Formula, System, Method, Remark, "Core-level Hf 4f7/2 binding energy (from the vacuum level of the adsorbate-free surface, calibrated to one measured line) [eV]"
bare (001) surface of monoclinic HfO₂, "surface Hf atom (bonded to 6 O and H; 1.0 Å below the adsorbate-free surface's top heavy atom) beside reacted SiH4 (split into SiH3 (on Hf and O) and H (on Hf)), 0.95 nm⁻² coverage", HSE06 ΔSCF on r²SCAN+rVV10 geometries, "its lab check passed, but had no case like this; the surface is metastable, as it has a lower form; its calibration, in a metal, may not carry over; other products may be lower; less sure for a transition metal in a compound", 21.89